Computed values

optB88-vdW//rev-vdW-DF2 run on *CHCCH(O)CHCCH + *O → *CHCCHCH(O)CC + *OH on Rh(100) (remark: not checked against measurements) finished: reaction energy (each species adsorbed separately) = 0.24 eV
r²SCAN on HSE06 geometries run on monoclinic indium gallium zinc oxide (P2/m), complex formed by N at the O position and N at the O position, Ga and Zn ordered in rows, charge -1, spin 1/2, on the O site with 2 Ga and 2 Zn at a mean 2.03 Å and the O site with 2 Ga and 2 Zn at a mean 2.03 Å, about C1 symmetry, nucleus: N with 2 Ga at 1.86 to 1.87 Å and 2 Zn at 1.94 to 2.07 Å, part of the defect, 3.32 Å from the atom with the most spin finished: quadrupole coupling eQVzz/h of ¹⁴N = -1.57 MHz, net spin on the atom (in its Voronoi cell) = 0.010 electrons